Simulation summary

PBEsol+D3(BJ) run on LiNO2 (Imm2) finished: calculated electronic band gap = 1.8 eV
DFT (r2SCAN) run on YZr2B6 (P6/mmm) finished: calculated electronic band gap = 0.0 eV
hybrid DFT (HSE06) run on BeLi2SiTe4 (I-4) finished: calculated electronic band gap = 2.2 eV
r2SCAN+D4 run on Ga3AlPAs3 (P3m1), (0001) in-plane biaxial strain of +2%, no out-of-plane cell relaxation finished: calculated electronic band gap = 1.1 eV
TASK run on Ba2LaNbO6 (C2/m), -1% [100] uniaxial strain finished: calculated electronic band gap = 4.2 eV
hybrid DFT (HSE06) run on CsTl2InCl6 (R3), on the lattice of CsK2InCl6 finished: calculated electronic band gap = 4.5 eV
HSEsol run on Mg3ZnZr4Rh4 (I4mm) finished: calculated electronic band gap = 0.0 eV
r2SCAN+rVV10 run on CrTiSi3C5 (P3m1), (0001) in-plane biaxial strain of +1%, no out-of-plane cell relaxation finished: calculated electronic band gap = 0.4 eV
DFT (r2SCAN) run on LaPtSi (I4_1md) finished: calculated electronic band gap = 0.0 eV [experimental value: band gap = 0 eV (tI12, a metal, no gap)]
DFT-LDA run on Ba2SeH2 (P-3m1), at 8 GPa finished: calculated electronic band gap = 1.7 eV
GW (G0W0@r2SCAN) run on NiRe2O8 (P-3m1), under biaxial strain of +1% in the (0001) plane finished: calculated electronic band gap = 4.9 eV
hybrid DFT (HSE06) run on Fr2KYI6 (Fm-3m), on the lattice of Fr2KYBr6 finished: calculated electronic band gap = 4.1 eV
HISS run on LiCd2GaO4 (I-42m), fixed LiZn2GaO4 cell finished: calculated electronic band gap = 3.5 eV
HISS run on BeHg2TeSe2 (Cmc2_1) finished: calculated electronic band gap = 1.5 eV
hybrid DFT (HSE06) run on MgAg2SnS4 (P-42m) finished: calculated electronic band gap = 1.7 eV
CAM-B3LYP run on ordered Ge0.6Si0.4 (R-3m), under biaxial strain of +4.5% in the (0001) plane finished: calculated electronic band gap = 2.7 eV [experimental value: Ge0.6Si0.4 (alloy, amorphous): optical gap = 1.53 eV (film, hydrogenated (about 10 at.% H), E04 gap (absorption 10^4 cm-1), photothermal deflection spectroscopy)]